Calculations on WRu₂Ni [P4/mmm] with MACE-MPA-0 (machine-learned potential) yield a volume per atom of 14 Å³ per atom.
Calculations on Ag₂HgSiSTe₃ [Cm] with GGA-PBEsol (remark: without LO-TO splitting) yield an ω_max(Γ) of 496 cm-1.
Calculations on CdCN2 [R-3m] with GGA-PBEsol yield a theoretical band-gap energy of 0.0 eV.
Calculations on Bi3SbO2S4 [Cm] with r²SCAN yield a calculated density of 6.625 g/cc, an average nearest-neighbor distance of 2.395 angstrom, a unit-cell edge length a of 15.27 angstrom, a lattice constant b of 3.919 angstrom, a c-axis length of 7.615 angstrom and an interaxial angle β in the conventional cell of 90.37 deg.
Calculations on Pd2AuAl [P4/mmm] with HSE (remark: without LO-TO splitting) yield an ω_max(Γ) of 317 cm-1.
With LDA, we obtain for ordered Mg₀.₂₅Cd₀.₂₅Zn₀.₅Se₀.₅S₀.₅ [C2] (-1.5% biaxial strain in the (001) plane) a volume per atom of 22 Å³ per atom.
With GFN1-xTB (tight binding), we obtain for 1T-TiS₂ (-2% uniaxial strain along [11-20]) (remark: doubtful: it relaxed to a cell whose proportions differ from the given one's by over 8%; without LO-TO splitting) an ω_max(Γ) of 314 cm-1.
With GGA-PBEsol, we obtain for CsAuS3 [C2/c] (remark: doubtful) an effective mass of electrons of 0.55 mₑ.
With HSE, we obtain for ZnHfO₃ [R3c] a theoretical minimum direct band gap of 5.381 eV.
Calculations on ordered Mg₀.₅Cd₀.₅SnPAs [P1] with HSE yield a theoretical minimum direct band gap of 1.217 eV.
Calculations on SrZnSi₂N₄ [I4̄] with GGA-PBEsol yield a hole effective mass mh* harmonically averaged over directions of 1.705 mₑ, a modulus of rigidity (Hill average) of 65.81 GPa, an isotropic Young's modulus in the Voigt–Reuss–Hill (VRH) scheme of 172.1 GPa, an elastic stiffness constant C11 of 290.6 GPa and an elastic stiffness constant C12 of 94.18 GPa.
Calculations on ordered TiS₁.₇₅Te₀.₂₅ [R3m] with PET-MAD-S 1.6 (machine-learned potential) yield a modulus of rigidity (Hill average) of 25.81 GPa, an isotropic Young's modulus in the Voigt–Reuss–Hill (VRH) scheme of 65.82 GPa, an elastic stiffness constant C11 of 76.84 GPa, an elastic stiffness constant C12 of 29.24 GPa, an elastic stiffness constant C13 of 32.52 GPa and an elastic stiffness constant C33 of 100.8 GPa.
Calculations on Mg₃Cu₃S₄Te₂ [P3m1] with MACE-MPA-0 (machine-learned potential) (remark: without LO-TO splitting) yield an ω_max(Γ) of 371 cm-1.
With r²SCAN, we obtain for delafossite AgInO₂ [R3̄m] (+2% uniaxial strain along [11-20], other dimensions held) a lowest optical phonon frequency at Γ (imaginary shown as negative) of 82.61 cm-1.
With LDA, we obtain for Ti₃Ir₂Pt [P4/mmm] (+1.2% biaxial strain in the (001) plane) a density of electronic states g(E) within roughly 0.2 eV on either side of the Fermi level of 1.057 states/eV per atom and a half-trace of the in-plane stress tensor (compression negative) of 3.611 GPa.
With optB88-vdW, we obtain for SrMgCu2 [R3m] (on the lattice of SrMgZn2) a density of electronic states g(E) within roughly 0.2 eV on either side of the Fermi level of 0.476 states/eV per atom and a mean Fermi velocity ⟨vF⟩ of 6.504 10⁵ m/s.
With HSE, we obtain for Hf₃MnP₄ [P3m1] a theoretical band-gap energy of 0.0 eV.
With PBEsol+DMFT, we obtain for CdAg₂TiS₄ [I4̄] a largest local d moment surviving at long times in the paramagnet of 0.000 Bohr magnetons and a largest instantaneous d-shell magnetic moment of 1.477 Bohr magnetons.
Calculations on KRbSiF2Cl4 [Cm] with WC (remark: doubtful) yield a hole effective mass mh* harmonically averaged over directions of 1.440 mₑ.
With GGA-PBEsol, we obtain for ScGe₂InSeS₄ [Cm] a formation energy per atom of -0.8 eV per atom.
Calculations on BaSr₃Pd [I4mm] with optB88-vdW yield a formation energy per atom of -0.3 eV per atom.
With PET-OMAD-S (machine-learned potential), we obtain for Na2BaSrAs2 [P-4m2] (remark: without LO-TO splitting) an ω_max(Γ) of 170 cm-1.
With PET-OMat-S (machine-learned potential), we obtain for Fe₆IrRh₂Au₃ [C2/m] a S-wave velocity of the polycrystalline material of 2.363 km/s and a ΘD (elastic) of 324.7 K.
With HSE, we obtain for Al2B [P-3m1] a volume per atom of 13 Å³ per atom.